Computed values

formula & symmetry & system & theory & remark & result \\
\hline
interstitial Rh in a-C:H (36 at.% H) & - & charge q = +1, E$_{F}$ − E$_{VBM}$ = E$_{g}$/2, mean of the per-cell minimum-energy sites & HSE06 on r²SCAN geometries & not checked against measurements; the glass is a bond-switching model; the glass settled further in some cells & insertion energy relative to an isolated Rh atom -1.93 eV \\
amorphous In-Ga oxide (In:Ga = 2:1) & - & O atom (bonded to 3 In and 1 Ga; 3.24 Å from the defect) at an O vacancy holding one H (charge -1; as H on metal; the missing O was bonded to 2 In and 1 Ga; nearest metals Ga at 1.8 Å, In at 2.0 Å, In at 2.4 Å, In at 3.4 Å and In at 3.5 Å) & r²SCAN & such values missed their lab check; a learned potential made the glass; it may ionize in a larger cell; metals trap two of the electrons, and in HSE06 such forms are almost never as stable as charge +1; includes a lasting rearrangement of the glass & C_Q (e²qQ/h) of ¹⁷O 4.15 MHz; η$_{Q}$ 0.70 \\
hydroxylated α-Al2O3(0001), with 15.3 bridging OH per nm² & - & N atom (in C2H7NSi; bonded to 2 C and Si; accepting an H bond from O) of the adsorbed product of the step O-H* + O-SiH(NMe2)2* → (O)2SiH(NMe2)* + HNMe2 (earlier: SiH(NMe2)3 binds at O-H and loses NMe2 as HNMe2), coverage 0.73 per nm² & HSE06 ΔSCF on r²SCAN+rVV10 geometries & its lab check passed, but had no case like this; the product may have lower forms & BE(N 1s) relative to E$_{vac}$ of the surface prior to adsorption (single-line experimental calibration) 402.49 eV \\
TiB$_{2}$ & P6/mmm & vacancy-assisted zinc migration, occupying the Ti lattice site, associated with a missing Ti atom & RPBE on r²SCAN geometries & the same calculation in r2SCAN missed its lab check; may not be converged with the cell's size; an upper bound & activation energy of diffusion at a fixed vacancy concentration 4.93 eV \\
C on O's site with added H near the interface of amorphous Al2O3 on bixbyite In2O3(001) & - & 0.4 Å into the amorphous Al2O3 from interface 1 & r²SCAN & one site in one model; a metastable level in HSE06; the same calculation in HSE06 missed its lab check & charge-transition level (+1/0) above the valence band edge of bixbyite In$_{2}$O$_{3}$ 1.22 eV; charge-transition level (0/-1) above the valence band edge of bixbyite In$_{2}$O$_{3}$ 1.60 eV \\
Ti–O bond scission in Ti(OH)$_{3}$-OTi(OH)$_{3}$, a molecular model of TiO$_{2}$, via acidic hydrolysis with H$_{3}$O⁺ in water & - & explicit solvation by 3 extra waters, 1 molar etchant, hydrolytic mechanism & LC-ωPBE-D3(BJ)/SMD//B3LYP-D4 & this method missed its lab check; the metal has fewer neighbors than in many solids, so may react far more easily than its film; the metal may hold too few waters; ωB97M-V's barriers on metals are below measured ones; forms with a further bridge, which can be much lower, were left out & Gibbs free energy of activation ΔG‡ at 25 °C for the greatest climb from the reactants or any previously reached minimum 32.8 kJ mol⁻¹; log10 of the Eyring rate constant per bond (s⁻¹) at 25 °C and 1 M etchant 7.0 \\
the reaction Sc(N(CH3)2)3* → Sc(N(CH3)2)2* + N(CH3)2* on Al/Sc-terminated Al3Sc(111) precovered with 3.4 N(CH3)2 per nm² & - & 2.03 nm² cell & rev-vdW-DF2 & this method missed its lab check on clean surfaces' barriers; the layer rearranges into a higher form than its reference, and a lower one may exist; an adsorbed state may be short-lived & forward barrier E$_{a}$,fwd, referenced to the adsorbed reactant 1.02 eV \\
amorphous In-Ga-Zn oxide (In:Ga:Zn = 2:3:1) & - & Ga atom (neighbours O at 1.83, 1.85 and 1.96 Å; H at 1.59 Å; nearest metal Ga at 2.86 Å; 1.59 Å from the defect) at an O vacancy holding two H (charge +2; as one H on metal and a hydroxyl; the missing O was bonded to 1 In and 2 Ga; nearest metals Ga at 1.8 Å, In at 2.2 Å, Ga at 2.5 Å, Ga at 3.4 Å and Ga at 3.8 Å) & LAK on r²SCAN geometries & such values missed their lab check; a learned potential made the glass; the sign means little, as η is near 1 & gallium-71 quadrupolar coupling C_Q -23.6 MHz; η$_{Q}$ 0.97 \\
H-covered Si$_{0.5}$Ge$_{0.5}$(100) surface (2×1, 1 H on each dimer atom) & - & etch step (*Si)GeH3 + *Ge-H → *Si + *Ge + GeH4(g) (GeH4 leaving, with a neighbour's H; once the site has reacted with 2 H2), reaction site: Ge, initial bonds to H: 1.53, 1.53 and 1.54 Å, to Si: 2.40 Å, bond broken: 2.40 Å, cell area: 1.22 nm² & r²SCAN+rVV10 & its k-points omit Γ, so the gap may be too wide; one random arrangement of the alloy & energy of the highest occupied state of the initial slab, referenced to vacuum -5.11 eV; LUMO level of the slab before the etch step (E$_{vac}$ = 0) -3.30 eV \\
4H-SiC & P63mc & Ti on Si's site next to a vacancy of Si, on the hexagonal site of Si and the quasi-cubic site of Si, net spin 2 μB at charge -2 and 1 μB at charge -3 & HISS & from an extrapolated curve; such barriers missed their lab check, and real ones can be far lower & electron capture barrier E$_{b}$ (classical, CCD, initial charge state q = -2) 0.03 eV \\
gaseous indium tribromide (InBr3) & - & In atom (bonded to 3 Br), isolated gas-phase molecule & all-electron r²SCAN ΔSCF on r²SCAN+rVV10 geometries & its lab check passed, but lacked some of these elements & In 3d5/2 binding energy shift relative to In bonded to 3 C in gas-phase trimethylindium 2.43 eV \\
a shorted capacitor of polar (Pca21) Hf0.5Zr0.5O2 (001) between Mo(110) electrodes & - & 8 cation planes thick, ordered alloy, bcc Mo strained to fit the film, abrupt single-domain model, polarization counted from cubic fluorite, polarized from bottom to top, with one added H atom between cation planes 4 and 5 from the bottom, one per 79 Å², neutral cell, planes counted from the interface that the polarization points away from & r²SCAN+rVV10 & not checked against measurements & out-of-plane polar cation–anion displacement in cation layer 2 0.24 Å; out-of-plane polar cation–anion displacement in cation layer 3 0.25 Å; out-of-plane polar cation–anion displacement in cation layer 4 0.27 Å; out-of-plane polar cation–anion displacement in cation layer 5 0.33 Å; out-of-plane polar cation–anion displacement in cation layer 6 0.33 Å; out-of-plane polar cation–anion displacement in cation layer 7 0.33 Å \\